Computed values

formula & symmetry & method & remark & net magnetization [μB/atom] \\
\hline
KCoO2 & P4/nmm & r2SCAN & the magnetic order is undecided & 0.00 \\
La5RhIn2 & I4/mcm & r2SCAN+rVV10 & - & 0.17 \\
Sm3Ge2Si2 & Immm & r2SCAN & 4f moments left out & 0.00 \\
La2Co2Ge2N & C2/m & r2SCAN & the magnetic order is undecided & 0.34 \\